First-principles data

OFR2 gives arsenic incorporated on the nitrogen sublattice (AsN) (site 2 of 2) in Nb₂CN (P-6m2) (1 of 12 replaced) (remark: doubtful: it includes the strain energy of another functional's geometry) a substitutional energy of 4.53 eV.
r²SCAN gives P substituting for N in Mg2NF (I41/amd) (1 in 10) a substitutional energy of 2.50 eV.
PBEsol predicts that manganese incorporated on the tungsten sublattice (MnW) (6-fold site) in zirconium tungsten aluminum carbide (Zr₃W₃Al₂C₄) (P-3m1) (1 of 12 replaced) (remark: doubtful) has a substitutional energy of 1.11 eV.
r²SCAN predicts that titanium incorporated on the lutetium sublattice (TiLu) (site 3 of 4) in strontium lutetium oxide (Sr₃Lu₄O₉) (R3) (1 of 8 replaced) has a substitutional energy of 2.19 eV.
HSE06 gives platinum incorporated on the iridium sublattice (PtIr) in yttrium iridium silicide (Y₂IrSi) (C2) (1 of 7 replaced) a substitutional energy of -0.65 eV.
MACE-MPA-0 (machine-learned potential) gives lead incorporated on the gallium sublattice (PbGa) (next to 2 As and 2 Sb) in Ga₄AsSb₃ (P-4m2) (1 of 16 replaced) a substitutional energy of 0.88 eV.
PET-OMat-S+D3(BJ) (machine-learned potential) gives gallium incorporated on the cadmium sublattice (GaCd) (site 1 of 4) in Mg₃Cd₄Se₂Te₅ (P1) (1 of 8 replaced) a substitutional energy of 0.63 eV.
MACE-MPA-0 (machine-learned potential) predicts that platinum incorporated on the palladium sublattice (PtPd) in Hf-Pd-Ga compound Hf₄PdGa (P4/mcc) (1 of 4 replaced) has a substitutional energy of -0.99 eV.
r²SCAN gives bromine incorporated on the oxygen sublattice (BrO) (site 1 of 3) in a sheet of AsO₂ (1 of 16 replaced) a substitutional energy of 1.22 eV.
r²SCAN gives selenium incorporated on the tellurium sublattice (SeTe) (next to 3 Ta) in Hf₂TaS₄Te₂ (P3m1) (1 of 8 replaced) (remark: doubtful: it includes the strain energy of another functional's geometry) a substitutional energy of -0.74 eV.
PBEsol predicts that Ca substituting for Pd in PdSe2 (Pa-3) (1 in 8) (remark: doubtful) has a substitutional energy of -1.85 eV.
HSE06 predicts that tin incorporated on the scandium sublattice (SnSc) (15-fold site) in scandium silicide (Sc₅Si₃) (P6₃/mcm) (1 of 20 replaced) (remark: doubtful: it includes the strain energy of another functional's geometry) has a substitutional energy of 1.72 eV.
LDA predicts that mercury incorporated on the copper sublattice (HgCu) (site 1 of 2) in enargite-type Cu₃PS₄ (1 of 12 replaced) (remark: doubtful: it includes the strain energy of another functional's geometry) has a substitutional energy of 1.91 eV.
PET-MAD-S 1.6 (machine-learned potential) gives molybdenum incorporated on the tungsten sublattice (MoW) in NbW₃CN₃ (P-6m2) (1 of 9 replaced) a substitutional energy of -0.38 eV.
MACE-MPA-0+D3(BJ) (machine-learned potential) gives selenium incorporated on the mercury sublattice (SeHg) in mercury telluride (HgTe) (F-43m) (1 of 16 replaced) a substitutional energy of 1.09 eV.
PET-OMat-S (machine-learned potential) predicts that platinum incorporated on the nickel sublattice (PtNi) (next to 2 In, 6 Ni and 3 Sb) in nickel indium tin antimonide (Ni₆In₂SnSb) (P-6m2) (1 of 24 replaced) has a substitutional energy of 0.36 eV.